formula & space group & method & remark & excess enthalpy over a mechanical mixture of P3m1 Ga$_{2}$PAs and P3m1 Al$_{2}$PAs [meV per atom] \\
\hline
monoclinic Al$_{2}$Ga$_{4}$P$_{3}$As$_{3}$ & Cm & rSCAN & doubtful: it includes the strain energy of another functional's geometry & 2.454 \\
AlGaPAs & Cm & r2SCANh & doubtful: it includes the strain energy of another functional's geometry & 6.208 \\